With PBE0-D3(BJ)//ωB97X-D3(BJ), we obtain for gaseous LaCl (name: lanthanum monochloride) (remark: not checked against measurements) a VDE of the anion of 1.00 eV. Calculations on gaseous RuEt (name: ethylruthenium) with r2SCAN-D4//ωB97X-D3(BJ) (remark: not checked against measurements) yield a VDE of the anion of 0.72 eV. Calculations on gaseous Fe(OH) (name: hydroxoiron) with r2SCAN-D4//ωB97X-D3(BJ) (remark: not checked against measurements) yield a VDE of the anion of 1.26 eV. Calculations on gaseous Fe(CO)2(NO)2 (name: dicarbonyldinitrosyliron) with PBE0-D3(BJ)//ωB97X-D3(BJ) (remark: not checked against measurements; not a one-electron transition, so may not be a spectrum's first strong band) yield a VDE of the anion of 2.55 eV.